According to HSE06 (relaxed in HSE06), the N_O defect in amorphous InGaZnO4 (first shell of the O site before the defect is introduced: Zn at 1.91 Å, In at 2.09, 2.18 and 2.27 Å) (remark: a learned potential made the glass; not checked against measurements, and a related check on crystals missed; one site in one model) has a V_O filling energy per ½N2 (charge 0 vacant, -1 occupied, εF at the CBM, negative if energy is released) of 0.17 eV and a V_O filling energy per ½N2 (charge +2 vacant, -1 occupied, εF at the CBM, negative if energy is released) of -1.20 eV.